compound; case; method; remark; result
interstitial-type Cl defect near the boundary of non-crystalline HfO2 on non-crystalline InGaZn4O7; 3.2 Å into the amorphous InGaZn4O7 from interface 2, bonded to 3 Hf + 1 In + 1 Zn at charge +3, bonded to 2 Zn at charge -1; r²SCAN; "one site in one model; the glass itself may hold the carrier; not converged with the cell's size; the same calculation in HSE06 missed its lab check"; thermodynamic charge-state transition energy (+1/-1) measured from the valence band top of amorphous InGaZn4O7 0.58 eV
N on O's site near the interface of amorphous Al2O3 on amorphous InGaZn4O7; 2.2 Å into the amorphous InGaZn4O7 from interface 1, at a site bonded to 4 Zn; HISS; "one site in one model; includes a wider rearrangement of the stack; the same calculation in HSE06 missed its lab check"; "thermodynamic charge-state transition energy (+5/+4) measured from the valence band top of amorphous InGaZn4O7 1.46 eV; thermodynamic charge-state transition energy (+4/0) measured from the valence band top of amorphous InGaZn4O7 1.89 eV"